harmonic transition-state theory on optB88-vdW//rev-vdW-DF2 gives the Ru(0001) surface reaction step AlH₃F(s) + RuF₄(s) → RuHF₄(s) + AlH₂F(s), with (s) denoting an adsorbed surface species (remark: the same calculation in rev-vdW-DF2 missed its lab check on barriers; only an estimate, as no saddle converged) a common logarithm of the rate constant of the forward reaction in s⁻¹ per site, at 200 °C and unit coverages of -6.3, a common logarithm of the rate constant of the forward reaction in s⁻¹ per site, at 300 °C and unit coverages of -3.0, a common logarithm of the rate constant of the forward reaction in s⁻¹ per site, at 400 °C and unit coverages of -0.8 and a log10 of the backward rate constant in site⁻¹ s⁻¹ at 300 °C and unit coverages of 1.2.
BEEF-vdW on rescaled rev-vdW-DF2 geometries predicts that the Si-terminated IrSi(011) slab with F substituted at one Si site 2.7 Å below the surface (unit cell with b < a < c) (remark: the same calculation in rev-vdW-DF2 missed its lab check on pure metals) has an E_sub (F from HF(g) − ½H₂(g), Si to Si(s)) of 4.75 eV and a segregation energy E_seg with respect to the same type of site at a depth of 4.5 Å (negative if this site is favoured) of 0.52 eV.
RPBE//rev-vdW-DF2 gives CoH(PF₃) on Co(0001) (remark: the same calculation in rev-vdW-DF2 missed its lab check; a ligand is bound by another atom than usual; some starts fell apart, so it may be short-lived) a ΔEf [Co(s), HF(g), PH₃(g), H₂(g) reference] of -0.97 eV.
CCSD(T)//ωB97X-D3(BJ) gives the gas-phase dissociative ionization e⁻ + SiH2(OH)2 → SiH(OH)2⁺ + H + 2 e⁻ (remark: not checked against measurements) a 0 K thermochemical threshold energy of 10.87 eV.
ωB97M-V//ωB97X-D3(BJ) predicts that gaseous SiFBrI2 (name: bromofluorodiiodosilane) has an I-centred 5p character of the orbital holding the additional electron in the structurally relaxed anion of 46 %, a Si-centred 3s character of the orbital holding the additional electron in the structurally relaxed anion of 28 %, a Si-centred 3p character of the orbital holding the additional electron in the structurally relaxed anion of 13 %, a Br-centred 4p character of the orbital holding the additional electron in the structurally relaxed anion of 6 % and a root-mean-square (RMS) radius of the orbital occupied by the extra electron in the geometry-optimized anion of 2.6 Å.
r2SCAN meta-GGA predicts that a freestanding 0.22-nm-thick (110)-oriented thin film of Mo (#229) (1-atom-thick layer) (remark: the relaxation wasn't fully converged; magnetic here, unlike the bulk, perhaps spuriously; functionals differ widely on its moments) has a largest atomic moment, m_max of 0.76 Bohr magnetons and a summed site magnetic moments Σm_i per 1-atom cell of 0.76 Bohr magnetons.
r2SCAN meta-GGA predicts that one Cl atom replacing one O atom in a-InGaZnO₄ at a reduced density of 5.53 g/cm³ (charge -1, as a chloride ion, with two electrons trapped near it, with Cl bonded to Zn at 2.34 Å, Zn at 2.35 Å) (remark: a learned potential made the glass; the ion has left its site, so it's more like an interstitial near a neutral vacancy) has a harmonic wavenumber of the highest localised defect vibration (host immobilised) of 232 cm^-1 and a Bader charge on that Cl atom of -0.66 e.
ωB97M-V//ωB97X-D3(BJ) predicts that the gas-phase dissociation GeCl3(OtBu)⁺ → GeCl3 + OtBu⁺ (rearranged) (remark: not checked against measurements; the ion is at best metastable) has a 0 K dissociation energy of -0.17 eV.
B3LYP-D4/C-PCM gives the first transition state in the aqueous cleavage of the Si-Si bond of SiH2(SiH3)-SiH3 (a cluster model of silicon) by OH⁻ with N(CH3)4⁺ (3 further explicit waters, etchant at 1 mol/L, its parts already together, associative path; at this point: Si-O forms) a Si–Si distance to the leaving group of 2.342 Å, a modulus of the imaginary frequency ωi of 92 cm^-1, an internuclear distance of the nascent Si–O bond of 2.234 Å and a bond angle between the attacking and departing groups of 83 degrees.
ωB97M-V/C-PCM//B3LYP-D4 gives the aqueous cleavage of the Si-N bond of Si(OH)2F-NHSiH3 (a cluster model of silicon nitride) by OH⁻ (3 further explicit waters, etchant at 1 mol/L, associative path) (remark: this method missed its lab check) a relative Gibbs energy of the pre-reactive complex (25 °C, separated reactants as zero) of -22.8 kJ/mol, a G_rel of the 1st TS (Si–O formation with 2-fold H transfer, 25 °C, separated reactants as reference) of 19.2 kJ/mol, a ΔG(INT1, adduct) at 25 °C relative to separated reactants of -23.8 kJ/mol, a free energy of the hydrogen-transfer transition state TS2 with respect to the isolated reactants at 25 °C of 13.3 kJ/mol, a ΔG(separated reactants → adduct Int2) at 25 °C of 8.3 kJ/mol and a G_rel of the 3rd intermediate (adduct, T = 25 °C, zero at isolated reactants) of -6.1 kJ/mol.
r2SCAN+rVV10 predicts that the reaction Sc(Me2amd)* + 2 F* → Sc vacancy + ScF2(Me2amd)(g) (Me2amd = N,N'-dimethylacetamidinate) at a top Sc atom (originally bonded to 5 F) on ScF₃(100) slab at its fivefold-coordinated site (simulation cell with a 1.62 nm² cross-section parallel to the surface) (remark: not checked against measurements; the vacancy's form may be peculiar to r2SCAN+rVV10) has a desorption energy (E_des) of the etch product of 5.53 eV.
transition-state theory on optB88-vdW//r2SCAN+rVV10 predicts that the reaction Mo(CO)6 → MoC6O6(NH2)* (in which the surface's Si-N bond parts, with what it took from the surface in brackets) at a full inhibitor layer of 2,2,6,6-tetramethyl-3,5-heptanedione (enol) (bound by Hthd + NH2* → C11H19O2* + NH3; 1.7 per nm²) on amorphous Si₃N₄ film surface with NH₂ and NH site densities of 4.3 and 4.3 nm⁻², respectively (10 Pa gas pressure, 1.16 nm² cell) (remark: not checked against measurements; from a constrained structure, not a true saddle; its edge-sharing tetrahedra may be unusually reactive; one patch of a glass that a learned potential made; the slab has a lower form; with estimated vibrations) has a log10 of the first-order rate constant for reaction of the adsorbed species, in s⁻¹, at 250 °C of -33.1.
r2SCAN+rVV10 predicts that the removal of one surface atom as CF2(g) on F/diamond(100), coverage 11.9 F nm⁻², adsorbed on the clean 2×1 reconstruction with symmetric dimers (simulation cell with a 1.01 nm² cross-section parallel to the surface) (remark: not checked against measurements; an upper bound; r2SCAN+rVV10's magnetism here may be an artefact) has an energy cost of removal at the easiest site found, with any ligands abstracted from the surface of 7.72 eV.
r2SCAN+rVV10 gives lone rhenium atom on a free-standing one-layer 1H-WS₂ membrane with one missing S atom in the top face (adsorption from the upper side, 80 sheet atoms per supercell) an E_HOMO − E_vac (atom side) of -5.48 eV and an E_LUMO vs. vacuum level on the side with the atom of -3.82 eV.
DD-PBE0 gives interstitial F in amorphous In-Ga-Zn oxide (In:Ga:Zn = 2:1:1) (Fermi level at the conduction band minimum, against ½F2) (remark: a learned potential made the glass; not checked against measurements) a formation energy spread (1σ) over sites at charge -1 of 0.19 eV.
r2SCAN with spin–orbit coupling + Boltzmann transport with a constant mean free path predicts that hexagonal AlPdY (relaxed using the r2SCAN functional) (remark: not checked against measurements) has a transverse orbital magnetoresistance Δρ/ρ at Bλ = 100 T nm (averaged over three axes) of 2.6 %, a transverse orbital magnetoresistance Δρ/ρ at Bλ = 1000 T nm (averaged over three axes) of 61 %, an orbital LMR at B × MFP = 100 T nm (mean of three axes) of 1.3 % and an orbital LMR at B × MFP = 1000 T nm (mean of three axes) of 27 %.
r2SCAN+rVV10//rev-vdW-DF2 predicts that atomic hydrogen adsorbed as a layer on W(110) (1.14 nm² of surface per periodic cell) has an average formation energy per adsorbate at a coverage of 0.9 nm⁻², relative to gas-phase H₂ of -0.89 eV, an average formation energy per adsorbate at a coverage of 2.6 nm⁻², relative to gas-phase H₂ of -0.92 eV, an average formation energy per adsorbate at a coverage of 5.3 nm⁻², relative to gas-phase H₂ of -0.90 eV, an average formation energy per adsorbate at a coverage of 7.9 nm⁻², relative to gas-phase H₂ of -0.88 eV, an average formation energy per adsorbate at a coverage of 10.5 nm⁻², relative to gas-phase H₂ of -0.87 eV and an average formation energy per adsorbate at a coverage of 14.1 nm⁻², relative to gas-phase H₂ of -0.84 eV.
r2SCAN meta-GGA predicts that the metal atom (of those within 4 Å) whose 1s level changes most at interstitial H (charge +1) in amorphous indium gallium zinc oxide with an atomic ratio of In:Ga:Zn = 5:1:6 (remark: such values missed their lab check; a learned potential made the glass; some sites include a lasting rearrangement of the glass) has an average magnitude of C_Q(⁶⁷Zn) over 8 such Zn sites of 22.0 MHz, a min abs(C_Q) of ⁶⁷Zn over 8 sites where the atom is Zn of 13.0 MHz, a largest absolute ⁶⁷Zn quadrupole coupling constant C_Q among 8 sites occupied by Zn of 31.0 MHz and a standard deviation (1σ) of the magnitude of the ⁶⁷Zn quadrupolar coupling constant C_Q over 8 Zn sites of 6.4 MHz.
r2SCAN meta-GGA predicts that a Zn atom (bonded to 5 O; to 4 O without the defect; 3.86 Å from the defect) at an O vacancy holding one H (charge -1; as H on metal; the missing O was bonded to 2 Ga and 2 Zn; nearest metals Ga at 1.8 Å, Ga at 2.2 Å, Zn at 2.4 Å, Zn at 2.6 Å and Zn at 2.9 Å) in amorphous In-Ga-Zn oxide (In:Ga:Zn = 1:3:6) (remark: not checked against measurements; a learned potential made the glass; metals trap two of the electrons, and in HSE06 such forms are almost never as stable as charge +1; without the cell's charged background, about 0.2 eV higher per unit of positive charge; with the core hole its sign may differ) has an initial-state Zn 1s core-level shift (CLS) from the mean Zn binding energy in the defect-free film of -0.12 eV and a defect-induced initial-state shift in the Zn 1s binding energy of the same atom of -0.29 eV.
RPBE//rev-vdW-DF2 predicts that the surface reaction HCOOH(ads) → HCO(ads) + OH(ads) on CO-covered Rh(111) (6.0 CO per nm²) (1.01 nm² of surface per periodic cell) (remark: the barrier may be too high, as the path starts above the reactants' lowest state) has a transition-state energy relative to the adsorbed reactant of 1.08 eV and an Ea of the reverse step, with the products adsorbed apart as the reference of 0.47 eV.
ωB97X-D3(BJ) predicts that the TS of the TaF₄ + HF abstraction channel in the gas-phase reaction of H atoms with TaF₅ (doublet reaction channel) has a breaking Ta–F bond length of 2.11 Å, a Ta-F Mayer bond order (breaking bond) of 0.52, a distance between the H and F atoms of the bond being made of 1.27 Å and a Mayer's bond order for the nascent hydrogen-fluorine bond of 0.36.
HISS predicts that an O vacancy in amorphous In-Ga oxide (In:Ga = 3:1) (mean over sites) (remark: a learned potential made the glass; not checked against measurements; leaves out sites that trap nothing, so probably too deep for the whole film; some of its traps are shallow in r2SCAN, and may ionise in a larger cell) has a (2+/0) level's depth below the conduction band minimum of -0.12 eV, a trap depth below EC of the (+2/0) level, after any downhill migration hop in each charge state of -0.35 eV and a +2/0 thermodynamic charge-state transition level below the conduction band minimum, one site for both charges of 0.10 eV.
collision theory for hard spheres 5 Å across gives the gas-phase abstraction Al(CH3CH(CH3)O)(CH3)2 + OH → Al(CH3C(CH3)O)(CH3)2 + H2O (remark: not checked against measurements; no saddle was found, and the real rate may be far lower) a log10 of an upper limit on the rate constant (cm³ molecule⁻¹ s⁻¹) at 100 °C in the high-pressure limit of -9.2, a log10 of an upper limit on the rate constant (cm³ molecule⁻¹ s⁻¹) at 200 °C in the high-pressure limit of -9.2, a log10 of an upper limit on the rate constant (cm³ molecule⁻¹ s⁻¹) at 300 °C in the high-pressure limit of -9.1 and a log10 of an upper limit on the rate constant (cm³ molecule⁻¹ s⁻¹) at 400 °C in the high-pressure limit of -9.1.
DD-PBE0 on HSE06 geometries gives Cuᵢ in m-HfO₂ (charge +2, spin 1/2, about Ci symmetry, nucleus: Hf with 7 O at 2.04 to 2.23 Å and 1 Cu at 2.55 Å, 2.55 Å from the atom with the most spin, mean of 2 alike) a net spin within the atom's Voronoi cell of -0.005 electrons.